Compound; Symmetry; Case; Functional; Effective mass of electrons [mₑ]
ruthenium tetraphosphide; No. 20; keeping the FeP4 lattice; BLYP; 0.34
Cs3MoO3H3; No. 146; -; WC; 1.06
Ba4SnGe3O12; P1; -2% biaxial strain in the (001) plane; DFT-r2SCAN; 0.55
GaAlN2; Cm; +0.75% biaxial strain in the (100) plane; DFT-r2SCAN; 0.25